Simulation summary

Q: What does LDA give for TiMn2 Laves phase?
A: The D(E) averaged from about 0.4 eV below to about 0.4 eV above EF is 1.286 states/eV per atom.

Q: What does PBEsol give for MoReTe4 in C2/m (+2.4% uniaxial strain along [010])?
A: The D(E) averaged from about 0.4 eV below to about 0.4 eV above EF is 0.426 states/eV per atom.

Q: What does revTPSS give for PtAl4 in Ccce?
A: The D(E) averaged from about 0.4 eV below to about 0.4 eV above EF is 0.386 states/eV per atom.

Q: What does PBE give for orthorhombic HfTi2VO8 (hafnium titanium vanadium oxide) in Cmmm (remark: doubtful)?
A: The D(E) averaged from about 0.4 eV below to about 0.4 eV above EF is 0.266 states/eV per atom and the electron spin polarization in an energy window around EF is 96.82 %.

Q: What does PBEsol give for MnZnO2 in P3m1 (no spin)?
A: The D(E) averaged from about 0.4 eV below to about 0.4 eV above EF is 0.800 states/eV per atom.

Task: estimate the PBE result for Zr3Hf2S10 in I4/mmm (at 1.5 GPa).
Answer: D(E) averaged from about 0.4 eV below to about 0.4 eV above EF 0.212 states/eV per atom

Q: What does PBEsol give for monoclinic HfTaNb4N6 (hafnium tantalum niobium nitride) in Pm (uniaxial strain ε = -3.6% along [010]) (remark: doubtful: it relaxed to a cell whose proportions differ from the given one's by over 8%)?
A: The D(E) averaged from about 0.4 eV below to about 0.4 eV above EF is 0.276 states/eV per atom, the E_strain is 24.60 meV per atom and the σ (uniaxial, tension positive) is -20.37 GPa.

Q: What does PBE give for orthorhombic Sn2TaGeO8 in Pmm2 (remark: doubtful: the average over energy may be far from the value at the Fermi level itself, and can even change the other way)?
A: The D(E) averaged from about 0.4 eV below to about 0.4 eV above EF is 0.163 states/eV per atom.

Q: What does PBE give for monoclinic Ni5S8 (nickel sulfide) in C2/m ((001) biaxial strain, ε = +1%)?
A: The D(E) averaged from about 0.4 eV below to about 0.4 eV above EF is 0.583 states/eV per atom, the E_strain is 1.029 meV per atom and the mean biaxial stress (tension positive) is 1.189 GPa.

Task: estimate the RPBE result for hexagonal Hf5ZrN6 (hafnium zirconium nitride) in P-6m2 ((11-20) biaxial strain, ε = -1.2%).
Answer: D(E) averaged from about 0.4 eV below to about 0.4 eV above EF 0.230 states/eV per atom

Task: estimate the LDA result for SbGaSe2Te in P3m1.
Answer: D(E) averaged from about 0.4 eV below to about 0.4 eV above EF 0.293 states/eV per atom

Task: estimate the PBE result for hexagonal HfZrN2 (hafnium zirconium nitride) in P-6m2 (ordered P-6m2 structure with 17% unlike-atom pairs) (remark: doubtful: the k-mesh, or the interpolation on it, may be too coarse).
Answer: D(E) averaged from about 0.4 eV below to about 0.4 eV above EF 0.262 states/eV per atom

Task: estimate the PBEsol result for monoclinic HfZrRuN3 (hafnium zirconium ruthenium nitride) in P21/m.
Answer: D(E) averaged from about 0.4 eV below to about 0.4 eV above EF 0.331 states/eV per atom

Task: estimate the rev-vdW-DF2 result for Ta3CN2 in Amm2 (+1.5% uniaxial strain along [010]).
Answer: D(E) averaged from about 0.4 eV below to about 0.4 eV above EF 0.232 states/eV per atom

Task: estimate the PBEsol result for triclinic Ru-Ag compound RuAg4 in P-1 (remark: not the ground state).
Answer: D(E) averaged from about 0.4 eV below to about 0.4 eV above EF 0.838 states/eV per atom and largest on-site spin moment 1.077 μB

Q: What does LAK give for monoclinic Ti4FeS8 (titanium iron sulfide) in C2/m (at 2.5 GPa)?
A: The D(E) averaged from about 0.4 eV below to about 0.4 eV above EF is 0.445 states/eV per atom.

Q: What does PBE give for CoCuTe4 in P21/c?
A: The D(E) averaged from about 0.4 eV below to about 0.4 eV above EF is 0.412 states/eV per atom.

Q: What does PW91 give for monoclinic NbWO4 (niobium tungsten oxide) in P21/c (at 6 GPa)?
A: The D(E) averaged from about 0.4 eV below to about 0.4 eV above EF is 0.909 states/eV per atom.

Task: estimate the r²SCAN result for rhombohedral Li2CoMn3O8 (lithium cobalt manganese oxide) in R-3m (remark: doubtful).
Answer: D(E) averaged from about 0.4 eV below to about 0.4 eV above EF 0.255 states/eV per atom and electron spin polarization in an energy window around EF -72.42 %

Q: What does PBE give for NbAl5 in P6322 (remark: doubtful)?
A: The D(E) averaged from about 0.4 eV below to about 0.4 eV above EF is 0.495 states/eV per atom.

Q: What does PBE+D3(BJ) give for trigonal NbW2MoS8 (niobium tungsten molybdenum sulfide) in P3m1 (at 1 GPa) (remark: doubtful)?
A: The D(E) averaged from about 0.4 eV below to about 0.4 eV above EF is 0.186 states/eV per atom.

Q: What does PBEsol give for orthorhombic Ti-Mo-Al compound Ti3MoAl8 in Imm2 ((001) biaxial strain, ε = -1.5%)?
A: The D(E) averaged from about 0.4 eV below to about 0.4 eV above EF is 0.543 states/eV per atom, the E_strain is 5.292 meV per atom and the mean biaxial stress (tension positive) is -3.678 GPa.

Task: estimate the WC result for trigonal GeSiCSn in P3m1.
Answer: D(E) averaged from about 0.4 eV below to about 0.4 eV above EF 0.169 states/eV per atom

Task: estimate the rVV10 result for rhombohedral ZnIn2P2Br2 in R3m.
Answer: D(E) averaged from about 0.4 eV below to about 0.4 eV above EF 0.297 states/eV per atom